First-principles data

## MgAl2O4 spinel (Fd-3m), (110) surface
r2SCAN results
surface energy: 2.06 J m⁻²
experiment: MgAl2O4 (spinel, Fd-3m): mean surface energy 1.8 J/m² (surface enthalpy, derived indirectly, oxide melt solution calorimetry)

## B5C6N5 (Cc, No. 9), (100) face
r2SCAN results
surface energy: 0.05 J m⁻²